{"compound": "CuZn₂ScSe₄", "space_group": "I-42m, #121", "system": "-2% biaxial strain in the (001) plane", "method": "optB86b-vdW", "volume [Å³/atom]": 23.4}
{"compound": "TaNb₃N₄", "space_group": "Pmm2, #25", "method": "PBE", "volume [Å³/atom]": 11.0}